Computed values

free-standing (1̄11) slab of monoclinic (P21/c) Hf₀.₅Zr₀.₅O₂ with 5 cation layers, Hf and Zr in alternate planes, with 1 H2O taken up on each face per 44 Å² cell
functional: r2SCAN+rVV10
remark: not checked against measurements
relative energy (references: bulk monoclinic P21/c and free H₂O, 0 K): 226.8 meV per cation

a free-standing (100) film of 2 cation layers cut from polar orthorhombic (Pca21) HfO2, polar axis c, with 2 H2O taken up on each face per 25 Å² cell
functional: HSE06 on r2SCAN+rVV10 geometries
remark: not checked against measurements
relative energy (references: bulk monoclinic P21/c and free H₂O, 0 K): 87.5 meV per cation
bulk energy difference ΔE, parent phase minus monoclinic (P21/c) phase: 72.4 meV per cation

polar o-phase (Pca21) ZrO₂ (010) film with 8 layers of metal ions and vacuum on both sides, polar axis c, with 2 H2O taken up on each face per 27 Å² cell
functional: r2SCAN on r2SCAN+rVV10 geometries
remark: not checked against measurements
relative energy (references: bulk monoclinic P21/c and free H₂O, 0 K): 15.7 meV per cation
bulk energy difference ΔE, parent phase minus monoclinic (P21/c) phase: 50.0 meV per cation